First-principles data

transition state of the gas-phase abstraction NbH3Cp2 + CH3 → NbH2Cp2 + CH4, reaction path with 2S+1 = 2 by ωB97X-D3(BJ) -> Nb-H distance (breaking bond) 1.76 Å, Mayer bond order of the breaking Nb–H bond 0.77, C-H distance (forming bond) 2.00 Å, BO_Mayer(C–H) of the forming bond 0.16
a-InGaZnO (In:Ga:Zn = 1:2:1), O atom (bonded to 1 In and 2 Ga at 1.81 to 2.13 Å), no defects, quench #5 by r2SCAN meta-GGA (remark: such values missed their lab check; a learned potential made the glass) -> oxygen-17 quadrupolar coupling C_Q 4.24 MHz, asymmetry ηQ of the quadrupole coupling tensor 0.49
a-InGaZnO (In:Ga:Zn = 1:4:1), O atom (neighbours Ga at 1.86 Å (which has 5 O), Zn at 1.96 Å (4 O), Ga at 1.98 Å (5 O), Ga at 2.22 Å (4 O); 2.44 Å from the defect) at interstitial H (charge -1; as H on metal; nearest metals Ga at 1.6 Å, Zn at 2.4 Å, Ga at 2.8 Å, Zn at 2.9 Å and Ga at 3.0 Å) by r2SCAN ΔSCF (remark: not checked against measurements; a learned potential made the glass; usually not the lowest form at this charge; without the cell's charged background, about 0.2 eV higher per unit of positive charge) -> O 1s chemical shift in binding energy, referenced to the average of all O sites in the defect-free film 0.02 eV
a-InGaZnO (In:Ga:Zn = 3:1:1), Ga atom (neighbours O at 1.84, 1.90 and 1.91 Å; nearest metal In at 3.03 Å; 1.87 Å from the defect) with the most spin in its sphere at an O vacancy with one H 2.2 Å away (charge 0; as H on metal; the missing O was bonded to 2 In and 1 Ga; the metals nearest to the vacant site are In at 1.7 Å, Ga at 1.9 Å, In at 2.9 Å, Zn at 3.2 Å and In at 3.4 Å) by HSE06 on r2SCAN geometries (remark: not checked against measurements; a learned potential made the glass; it may ionize in a larger cell; this method's Ga and In couplings were 30 to 70% too small in two measured radicals; the isotropic part lacks core polarization; this form is never the stable one in HSE06) -> ⁶⁹Ga isotropic hyperfine coupling constant 1151 MHz, ⁶⁹Ga principal hyperfine coupling (smallest in magnitude) 1105 MHz, ⁶⁹Ga hyperfine coupling Ayy (intermediate-magnitude principal value) 1107 MHz, principal ⁶⁹Ga hyperfine coupling constant of largest magnitude 1242 MHz
orthorhombic Ni2Si in Pnma, #62, Fe replacing Ni (Fe(Ni)), most stable of the symmetry-inequivalent sites, chemical-potential limits from the pure elements or the onset of spontaneous vacancies, other compounds neglected by r2SCAN meta-GGA (remark: not checked against measurements) -> heat of solution of bulk iron at the Ni-rich limit 0.64 eV, heat of solution of bulk iron at the Si-rich limit -0.15 eV
single cobalt atom on the (0001) face of magnesium by r2SCAN+rVV10 (remark: this method missed its lab check on metal adatoms) -> adatom adsorption energy, E_ads = E(slab+atom) − E(slab) − E(atom) -2.533 eV
dimerized Si(100) (2×1) with a monolayer of F, one on each dimer atom, N atom (in C2H6N; bonded to 2 C, and to Si of the surface) of reacted HfCp(NMe2)3 (split into C9H17FHfN2 (with F from the slab, with no bond to the surface) and C2H6N (on Si)), surface coverage 0.85 nm⁻² by HSE06 ΔSCF on r2SCAN+rVV10 geometries (remark: not checked against measurements; other products may be lower) -> N 1s CLS referenced to N bonded to 2 C and Hf in free CpHf(NMe2)3, average of 3 like atoms 1.16 eV
non-crystalline Ga2O3, Ga atom (bonded to 4 O; 3.03 Å from the defect) at an O vacancy (charge +2; the missing O was bonded to 3 Ga; nearest metals Ga at 1.9 Å, Ga at 2.4 Å, Ga at 2.7 Å, Ga at 3.0 Å and Ga at 3.2 Å) by r2SCAN meta-GGA (remark: not checked against measurements; a learned potential made the glass; without the cell's charged background, about 0.2 eV higher per unit of positive charge; with the core hole its sign may differ) -> initial-state Ga 1s core-level shift (CLS) from the mean Ga binding energy in the defect-free film 0.23 eV, Ga 1s BE shift (initial state only, same atom, defective minus pristine) 0.21 eV
4H-SiC in P63mc, Ga on Si's site next to interstitial C, 4H polytype, charge 0, spin 1/2, on the quasi-cubic site of Si, about Cs symmetry by HSE06 hybrid DFT -> spin population summed over all C atoms 0.78 electrons, spin population summed over all Ga atoms 0.00 electrons, spin population summed over all Si atoms 0.23 electrons
oxygen vacancy (V_O) in a-SnO2, averaged over 3 sites having 2 Sn about the O site, Fermi energy at the conduction band edge, with respect to ½O2 by HSE06 hybrid DFT (remark: a learned potential made the glass; not checked against measurements) -> formation energy in charge state +2 1.36 eV
gas-phase addition of SiH4 to MoO2(acac)2 giving Mo(SiH3O)(acac)2(OH), acac: acetylacetonate by transition-state theory with Eckart tunneling on ωB97M-V//ωB97X-D3(BJ) (ωB97X-V for some structures) (remark: not checked against measurements; needs a change of spin, so may be far slower; may be far slower at low pressure; a path in another spin may be far faster) -> base-10 logarithm of the bimolecular rate constant in cm³ molecule⁻¹ s⁻¹ for the singlet path at 100 °C in the high-pressure limit -33.2, base-10 logarithm of the bimolecular rate constant in cm³ molecule⁻¹ s⁻¹ for the singlet path at 200 °C in the high-pressure limit -29.2, base-10 logarithm of the bimolecular rate constant in cm³ molecule⁻¹ s⁻¹ for the singlet path at 300 °C in the high-pressure limit -26.6, base-10 logarithm of the bimolecular rate constant in cm³ molecule⁻¹ s⁻¹ for the singlet path at 400 °C in the high-pressure limit -24.6
reaction ScCp3* → ScCp2* + (Cp)* on Al/Sc-terminated Al3Sc(111) precovered with 2.5 CH3CH(CH2)CH3 per nm², surface cell area 2.03 nm² by rev-vdW-DF2 (remark: this method missed its lab check on clean surfaces' barriers; the barrier may be too high, as the path starts above the reactants' lowest state; any barrier to entering the layer is left out; only an estimate, as no saddle converged) -> transition-state energy relative to the gas-phase reactant -0.88 eV
oxidative addition RhH(CO)3(g) + PH3(g) → RhH2(PH2)(CO)3(g) by ωB97X-D3(BJ) -> atomic charge of Rh in the first reactant from Hirshfeld population analysis 0.07 e, reacting P-H bond distance in reactant 2 1.42 Å, P–H Mayer bond order in the second reactant (reacting bond) 0.98, P Hirshfeld charge (reactant 2) 0.02 e
rutile GeO2, defect pair of an interstitial H atom and As replacing Ge (H(i)–As(Ge)), charge +1, spin 1/2, about C1 symmetry, nucleus: Ge with 6 O at 1.85 to 1.91 Å, 3.41 Å from the atom with the most spin by r2SCAN on HSE06 geometries (remark: this charge is never the stable one; the isotropic part lacks core polarization) -> ⁷³Ge Fermi contact hyperfine interaction -19.7 MHz, ⁷³Ge axial hyperfine parameter b (defined by A∥ = a + 2b) -0.35 MHz
adsorbate-free Ge(100) with buckled Ge-Ge dimers in a p(2×2) arrangement, Cl atom (bonded to Zr; one of 3 alike) of intact adsorbed ZrCl4, surface coverage 0.78 nm⁻² by PBEsol ΔSCF on r2SCAN+rVV10 geometries (remark: not checked against measurements) -> Cl 2p3/2 binding energy shift relative to Cl bonded to Zr in gas-phase ZrCl4 -2.79 eV
β-Si3N4, interstitial Na atom (Na(i)), net charge +1 e by r2SCAN + T-matrix (remark: not checked against measurements; the defect's scattering is probably a little low; a charged defect's resonance can depend on the cell's size; this method makes the pure crystal's conductivity far too high; rough, as an atom is too loosely held to be harmonic) -> lowest phonon scattering resonance frequency (sharp or broad) from phase-shift analysis 0.80 THz
bare zinc-blende ZnS(110), C atom (bonded to 3 H and Si; one of 3 alike) of intact adsorbed SiMe3Cl, surface coverage 0.82 nm⁻² by r2SCAN ΔSCF on r2SCAN+rVV10 geometries (remark: its lab check passed, but had no case like this) -> C 1s BE (vs. E_vac of the adsorbate-free surface, one-point calibration to experiment) 290.11 eV
bare (110)-oriented tungsten surface, O atom (bonded to 3 W of the surface) of the adsorbed product of the step OH* → O* + H* (earlier: OH is adsorbed alone), surface coverage 0.88 nm⁻² by r2SCAN ΔSCF on r2SCAN+rVV10 geometries (remark: its lab check passed, but had no case like this; the product may have lower forms) -> O 1s core-level binding energy relative to EF (calibrated against one experimental peak) 530.48 eV
non-crystalline In-Zn oxide of metal composition In:Zn = 1:2, O atom (bonded to 4 Zn; 4.00 Å from the defect) at interstitial H (charge -1; as a hydroxyl; nearest metals In at 2.4 Å, Zn at 2.5 Å, Zn at 2.5 Å, In at 2.6 Å and Zn at 3.4 Å) by HSE06 on r2SCAN geometries (remark: such values missed their lab check; a learned potential made the glass; it may ionize in a larger cell; metals trap two of the electrons, and in HSE06 such forms are almost never as stable as charge +1) -> oxygen-17 quadrupolar coupling C_Q 2.63 MHz
an O vacancy near the interface of amorphous Al2O3 on amorphous SiO2, 0.5 Å into the amorphous SiO2 from interface 1 by HSE06 hybrid DFT (remark: one site in one model; the defect moves or rebonds away from this site; this method missed its lab check) -> (0/-2) charge transition level above the VBM of amorphous Al2O3 5.30 eV
V_S–2F complex near the a-HfO2/monolayer MoS2 interface, z = 1.5 Å into the MoS2 monolayer, with z = 0 at interface 1 by HSE06+D3(BJ) (remark: one site in one model; the defect moves or rebonds away from this site; includes a wider rearrangement of the stack; involves a charge at which the stack's own anions bond to each other; this method missed its lab check) -> defect level (+2/0) above the valence band edge of monolayer MoS2 0.21 eV
bare Ta(110), surface Ta atom (bonded to 10 Ta, and to B of the adsorbate; level with the adsorbate-free surface's top heavy atom; Ta-Ta 2.73 to 3.39 Å, Ta-adsorbate B 2.26 Å) beside reacted BCl3 (split into BCl (on Ta) and 2 × Cl (on Ta)), coverage 0.81 per nm² by PBEsol ΔSCF on r2SCAN+rVV10 geometries (remark: its lab check passed, but had no case like this; other products may be lower) -> Ta 4f7/2 core-level binding energy relative to EF (calibrated against one experimental peak) 21.65 eV, XPS chemical shift of Ta 4f7/2 from the substrate component 0.08 eV
rhombohedral YOF in R-3m, Re on Y's site by HSE06 hybrid DFT (remark: spin-orbit coupling matters here, and is left out; less sure for a partly filled d or f shell; a charge may not be stable; the host's gap may be too narrow) -> E(+1/0) - E_VBM 4.03 eV, E_CBM - E(+1/0) 2.61 eV, E(0/-1) - E_VBM 4.05 eV, E_CBM - E(0/-1) 2.59 eV
monoclinic ZrO2, Pt replacing Zr (Pt(Zr)), total spin moment of 1 μB in the -3 charge state and 0 μB in the -4 charge state, with a metastable structure in the -3 charge state by r2SCAN meta-GGA (remark: it has rearranged away from the named sites; one charge is never the lowest (negative U)) -> generalized coordinate change ΔQ, charge states -3/-4 5.02 amu^½ Å, largest single-atom relaxation between charge states -3 and -4 0.36 Å
non-crystalline In-Ga oxide of metal composition In:Ga = 2:1, 108 O atoms, no defects, quench #4 by r2SCAN meta-GGA (remark: not checked against measurements; a learned potential made the glass) -> initial-state contribution to the oxygen 1s binding-energy shift, averaged over the 21 sites bonded to 2 indium and 1 gallium atoms and referenced to the average of all oxygen sites -0.19 eV, initial-state contribution to the oxygen 1s binding-energy shift, averaged over the 15 sites bonded to 2 indium and 2 gallium atoms and referenced to the average of all oxygen sites 0.21 eV, O 1s XPS binding energy shift from the all-O average (initial-state approximation, mean of the 13 sites coordinated to 3 In) -0.39 eV, initial-state contribution to the oxygen 1s binding-energy shift, averaged over the 35 sites bonded to 3 indium and 1 gallium atoms and referenced to the average of all oxygen sites 0.16 eV, O 1s XPS binding energy shift from the all-O average (initial-state approximation, mean of the 12 sites coordinated to 4 In) 0.10 eV, initial-state contribution to the oxygen 1s binding-energy shift, averaged over the 9 sites bonded to 1 indium and 2 gallium atoms and referenced to the average of all oxygen sites -0.16 eV
bromine-doped CdTe (F-43m) with a dopant concentration of 9.0×10²⁰ atoms/cm³ (6.25% of the tellurium replaced), periodically arranged neutral impurities, cell dimensions from r2SCAN+rVV10 for the undoped crystal, no spin-orbit interaction by TASK on r2SCAN geometries (remark: not checked against measurements) -> doped-to-undoped band velocity ratio at the Fermi surface, corrected for supercell band folding 0.99, Bloch character of the unfolded band at the Fermi energy 79 %, Br character of the band at the Fermi surface 3.2 %, band weight on replaced host atom (undoped, at FS) 2.7 %
cubic InAs in F-43m, #216, (001)[110] shear loading, all other σij = 0 by HSE06 on r2SCAN geometries (remark: on a coarse k-mesh that may miss the band edges) -> Eg at the highest stress reached with r2SCAN 0.00 eV
wurtzite AlN in P63mc, #186, defect pair of an interstitial H atom and Ge replacing Al (H(i)–Ge(Al)), charge 0, Cs symmetry, local vibrational mode: the highest of 3, mainly a stretch of Ge-H by r2SCAN meta-GGA -> harmonic vibrational frequency 1732 cm^-1, harmonic LVM frequency ω after D-for-H substitution at the defect 1245 cm^-1
4-atom Bi cluster supported on H-covered Ru(0001) (one full layer of H, all in fcc hollows), most stable structure located, not reacted with the substrate by r2SCAN+rVV10 (remark: this method missed its lab check) -> cluster binding energy per atom with respect to atoms in vacuum (> 0 if bound) 2.80 eV, ΔE of fission into supported clusters of size 2 and 2 -0.49 eV
Al(111) with no preadsorbed species, band of the Al-N stretch of N bonded to Al, two C and Hf (mixed with the motion of the slab's own bonds; one mode per cell) at the reacting site after the step Hf(NMe2)4 → Hf(NMe2)3* + NMe2*, cell area 1.1 nm² by rev-vdW-DF2 (remark: the product may have lower forms) -> average length of the stretching bonds 2.032 Å
aqueous conversion of [V(C2H5O7P2)(OH)(H2O)3]⁻ (octahedral, triplet, ligand bound by 2 phosphoryl O, protonated at alcohol O and phosphoryl O) to [V(C2H6O7P2)(OH)2(H2O)2]⁻ (octahedral, triplet, ligand bound by 2 phosphoryl O, protonated at alcohol O and phosphoryl O ×2), balanced by liquid water; ligand, in any protonation state: 1-hydroxyethane-1,1-diphosphonate by ωB97M-V/SMD//B3LYP-D4 with no outer waters (remark: not checked against measurements) -> ΔG° at 25 °C 1.2 kJ mol⁻¹
(101)-oriented alpha-cristobalite SiO2 with 4.9 Q3 Si-OH surface sites per nm², band of the O-H stretch of weakly hydrogen-bonded OH bonded to Si (the higher in wavenumber of 2 such; 2 modes per cell) at the reacting site before the step O-H* + RuCp2 → O-Ru(C5H5)* + CpH, cell area 1.6 nm² by rev-vdW-DF2 (remark: not checked against measurements) -> IR intensity per cell with the field normal to the surface 6.0 km/mol